Computed values

SevenNet-0 (machine-learned potential) run on ordered Cs0.5Rb1.5KAs (space group P3m1), under uniaxial strain of +2% in the [0001] direction, other dimensions fixed finished: energy relative to the unstrained cell = 0.776 meV/atom, uniaxial stress, positive in tension = 0.269 GPa
rev-vdW-DF2 run on 1T-hafnium disulfide, +1.2% uniaxial strain parallel to [1-100] finished: energy relative to the unstrained cell = 1.249 meV/atom, uniaxial stress, positive in tension = 1.619 GPa
r2SCAN run on bismuth tungstate (space group Aea2), -1.5% uniaxial strain parallel to [010] finished: energy relative to the unstrained cell = 0.841 meV/atom, uniaxial stress, positive in tension = -1.275 GPa
PET-OMat-S (machine-learned potential) run on Cu2HgZrSe2Te2 (space group Fmm2), (100) biaxial strain, ε = -1% finished: energy relative to the unstrained cell = 1.287 meV/atom, mean in-plane stress, positive in tension = -0.721 GPa
PET-OMAD-S (machine-learned potential) run on infinite-layer SrCuO2 (space group P4/mmm), under uniaxial strain of +2.25% in the [100] direction, other dimensions fixed finished: energy relative to the unstrained cell = 4.913 meV/atom, uniaxial stress, positive in tension = 5.226 GPa
BEEF-vdW run on NiAs-type AlAs (space group P63/mmc), +2% uniaxial strain along [0001] (remark: doubtful) finished: energy relative to the unstrained cell = 2.078 meV/atom
PET-OMat-S (machine-learned potential) run on ordered Sn0.5Si0.5O2 (space group I-4), -2.4% uniaxial strain parallel to [100] finished: energy relative to the unstrained cell = 1.186 meV/atom, uniaxial stress, positive in tension = -0.851 GPa
r2SCAN+D3(BJ) run on Bi3InS6 (space group R3m), (0001) biaxial strain, ε = +3% finished: energy relative to the unstrained cell = 14.98 meV/atom, mean in-plane stress, positive in tension = 3.096 GPa